DFT results

With r2SCAN+rVV10 with HSE06 band edges, we obtain for hexagonal Dy(10-11) on an orthorhombic InGaN2(010) [wurtzite (10-10)] substrate (remark: this method failed a lab check: a barrier's change between two metals on one substrate; 4f levels left out) a Φ_Bn of -0.35 eV and a Φ_Bp of 1.94 eV.
Calculations on the junction between Ga0.75In0.25As and Ga0.3125In0.6875As, strained to InP (001) with HSE06+SOC yield an E_c(Ga0.3125In0.6875As) - E_c(Ga0.75In0.25As) of -0.164 eV, an E_v(Ga0.75In0.25As) - E_v(Ga0.3125In0.6875As) of 0.033 eV, a theoretical band gap of Ga0.75In0.25As of 0.609 eV and a theoretical band gap of Ga0.3125In0.6875As of 0.477 eV.
Calculations on Pm-3m SrTiO3(100) on P4/nmm BiOF(001) with r2SCAN+rVV10 with HSE06 band edges yield an E_v(SrTiO3) - E_v(BiOF) of 0.92 eV.
Calculations on tetragonal BaTiO3(210) with a cubic PdAs2(100) overlayer with r2SCAN+rVV10 yield a minimum distance across the interface d_min of 1.83 angstrom and an interface dipole Δ of 1.74 eV.
With r2SCAN+rVV10, we obtain for Au(001) in contact with MgGa2O4(001) an interfacial distance of 2.58 angstrom.
Calculations on tetragonal ThOSe(001) with a tetragonal HgCdTe2(001) [zincblende (100)] overlayer with r2SCAN+rVV10 yield a separation work of 0.25 J m-2, a minimum distance across the interface d_min of 3.42 angstrom and an interface dipole Δ of -0.03 eV.
With r2SCAN+rVV10 with HSE06 band edges, we obtain for tetragonal Bi2O2Se(101) covered by rhombohedral KLaO2(0001) an E_v(KLaO2) - E_v(Bi2O2Se) of -1.11 eV.
With r2SCAN+rVV10, we obtain for Pt(111) in contact with ReB2(10−10) an ideal work of separation (W_sep) of 4.65 J m-2, an equilibrium contact angle of 0 deg and an interfacial distance of 2.05 angstrom.
Calculations on tetragonal MgSiAs2(110) covered by tetragonal MgGeAs2(110) with HSE06 (remark: not checked against measurements) yield an E_v(MgGeAs2) - E_v(MgSiAs2) of 0.19 eV and an E_c(MgGeAs2) - E_c(MgSiAs2) of -0.04 eV.
Calculations on tetragonal InGaSb2(001) [zincblende (100)] covered by cubic AlSb(100), lattice match 4 with r2SCAN+rVV10 with dielectric-dependent hybrid r2SCAN band edges (remark: not checked against measurements) yield an E_v(AlSb) - E_v(InGaSb2) of -0.64 eV and an E_c(AlSb) - E_c(InGaSb2) of 0.98 eV.
Calculations on hexagonal Ta3AlC2(0001) on a rhombohedral AlF3(0001) substrate with r2SCAN+rVV10 with HSE06 band edges (remark: this method failed a lab check: a barrier's change between two metals on one substrate) yield a Φ_Bn of 2.47 eV and a Φ_Bp of 8.27 eV.
Calculations on the interface between YIr and InAlP2(001) with r2SCAN yield an interface energy of -0.50 J m-2.
Calculations on Ru(0001) on LaOCl(001) (matlockite structure) with r2SCAN+rVV10 yield an interfacial distance of 2.32 angstrom.
Calculations on single-layer ZrNCl supported on NbSe2 with r2SCAN+rVV10 yield an ideal work of separation (unrelaxed) of 0.235 J m-2, an interlayer distance of 3.374 angstrom, a contact work function of 5.778 eV and a change in vacuum level upon adsorption of the 2D material of -0.138 eV.
With r2SCAN, we obtain for the interface between Pt3Zn and AlN(0001) an interface energy of 1.29 J m-2.
Calculations on monoclinic ZnSiO3(010) with an orthorhombic ZrGe2(021) overlayer with r2SCAN+rVV10 yield a minimum distance across the interface d_min of 2.17 angstrom and an interface dipole Δ of 0.27 eV.
With r2SCAN+rVV10 with HSE06 band edges, we obtain for single-layer TiS3 supported on Pb(111) (remark: this method failed a lab check: a barrier's change between two contacts, against spectra) a Φ_Bn of 0.195 eV and a Φ_Bp of 0.92 eV.
Calculations on Os on CdZnTe2(110) with r2SCAN yield an interface energy of 2.32 J m-2.
Calculations on the interface between Ni3Si and Si(001), with Cl segregation with r2SCAN with HSE06 band edges (remark: this method failed its lab check) yield a Φ_Bn of 0.75 eV and a Φ_Bp of 0.37 eV.
With r2SCAN, we obtain for the interface between NbPt2 and Ge(111) an interface energy of 0.60 J m-2.
With a dielectric-dependent hybrid+SOC, we obtain for the junction between Ag0.5Na0.5NbO3 and LaAlO3, strained to Ag0.5Na0.5NbO3 (001) (remark: this method failed a lab check: barrier for electrons) an E_c(LaAlO3) - E_c(Ag0.5Na0.5NbO3) of 2.210 eV.
With r2SCAN+rVV10, we obtain for cubic CdSe(110) covered by cubic CuI(110) (remark: not checked against measurements) an E_v(CuI) - E_v(CdSe) of 1.23 eV and an E_c(CuI) - E_c(CdSe) of 1.85 eV.
Calculations on the interface between WSi2 and Si(110), with Pt segregation with r2SCAN yield an interface energy of 1.19 J m-2.
Calculations on tetragonal HfO2(001) with a tetragonal Cu2ZnGeS4(001) overlayer with r2SCAN+rVV10 yield a separation work of 0.91 J m-2, a minimum distance across the interface d_min of 2.08 angstrom and an interface dipole Δ of -0.15 eV.
With r2SCAN+rVV10, we obtain for W(110) on ZnAl2O4(001) (spinel structure) an interfacial distance of 2.28 angstrom.
With r2SCAN+rVV10, we obtain for tetragonal HgCdTe2(001) [zincblende (100)] with a tetragonal MgTa2O6(100) overlayer a separation work of 0.42 J m-2, a minimum distance across the interface d_min of 2.93 angstrom and an interface dipole Δ of 0.53 eV.
With r2SCAN, we obtain for Pt(001)/GaAs(001) interface with O on the As site (1.56×10¹⁴ cm⁻²) (remark: the reference site may not be converged; a lone dopant may differ; an idealized interface; this method failed its lab check on Si and Ge) an interface segregation energy with respect to a bulk-like site in GaAs of -1.55 eV.
Calculations on P-62m CaAgAs(10-10) on P43212 SiO2(100) with r2SCAN+rVV10 with HSE06 band edges yield an E_v(CaAgAs) - E_v(SiO2) of 4.62 eV.
Calculations on tetragonal CdSnP2(110) covered by tetragonal AlInAs2(100) [zincblende (110)] with r2SCAN+rVV10 (remark: not checked against measurements) yield an E_v(AlInAs2) - E_v(CdSnP2) of 0.16 eV and an E_c(AlInAs2) - E_c(CdSnP2) of 0.46 eV.
Calculations on the interface between TiB2 and InAlP2(001) with r2SCAN yield an interface energy of 1.82 J m-2.
With a dielectric-dependent hybrid+SOC, we obtain for the junction between β-AlGa0.5In0.5O3 and β-Al0.25In0.25Ga1.5O3, strained to β-Ga2O3 (010) an E_c(β-Al0.25In0.25Ga1.5O3) - E_c(β-AlGa0.5In0.5O3) of -0.044 eV, a theoretical band gap of β-AlGa0.5In0.5O3 of 5.138 eV and a theoretical band gap of β-Al0.25In0.25Ga1.5O3 of 5.016 eV.
Calculations on Sr0.5Pb0.5Zr0.75Ti0.25O3/AgTaO3 on NdScO3(001) with a dielectric-dependent hybrid+SOC yield an E_v(Sr0.5Pb0.5Zr0.75Ti0.25O3) - E_v(AgTaO3) of 0.375 eV, a theoretical band gap of Sr0.5Pb0.5Zr0.75Ti0.25O3 of 3.403 eV and a theoretical band gap of AgTaO3 of 3.193 eV.